With r2SCAN+rVV10, we obtain for the OH–graphite(0001) adsorption system (coverage 0.77 per nm², intact) a shortest bond from adsorbate O to surface C of 1.49 Å and a largest change in O-H bond length on adsorption of -0.006 Å.